Calculations on a free-standing 2D crystal of ordered Sn<sub>0.6</sub>Ge<sub>0.4</sub>Se<sub>2</sub> (space group C2/m) (layer count 1) with PBEsol+D3(BJ) yield an electron affinity (EA) of 5.38 eV.
Calculations on the Al<sub>Sn</sub> defect (next to 2 Ag, 6 Cu and 4 Ni) in Sn<sub>3</sub>Cu<sub>4</sub>AgNi<sub>4</sub> (space group Cm) (sublattice concentration 1/9) with r2SCAN yield a substitutional energy of -0.95 eV.
With PBEsol, we obtain for the In<sub>Al</sub><sup>0</sup> defect in Al<sub>2</sub>InY<sub>5</sub> (space group Fmmm) (supercell of 32 atoms) a density of states within about 0.4 eV of the Fermi energy of 1.142 states/eV per atom.
Calculations on a (001)-oriented surface of SnMnCs<sub>2</sub>Te<sub>4</sub> (space group Fddd) (film thickness 12.7 Å) with r2SCAN (remark: doubtful: it includes the strain energy of another functional's geometry) yield an E<sub>surf</sub> of 0.09 J/m².